Be2GeSiAs4 [I-4], at 300 K by r2SCAN => phonon thermal conductivity 58 W/m·K, isotopically pure lattice thermal conductivity 61 W/m·K, lattice thermal conductivity at a crystallite size of 100 nm 16 W/m·K, lattice contribution to the thermal diffusivity 32 mm²/s, CV 1.79 MJ/(m³ K), heat-capacity-weighted anharmonic linewidth-to-frequency ratio in percent 0.27